RPBE//r2SCAN+rVV10 gives a neutral Sb atom on N's site in H-covered GaN(0001) (H on three top atoms in four, 1.05 nm² cell) (remark: r2SCAN+rVV10 missed its lab check; includes a rearrangement of the surface) a segregation energy from the sixth atomic layer to the fourth atomic layer (negative if favourable) of -0.58 eV.
RPBE//r2SCAN+rVV10 gives a neutral P atom on N's site in H-covered GaN(0001) (H on three top atoms in four, 1.05 nm² cell) (remark: r2SCAN+rVV10 missed its lab check; includes a rearrangement of the surface) a segregation energy from the sixth atomic layer to the fourth atomic layer (negative if favourable) of -0.28 eV.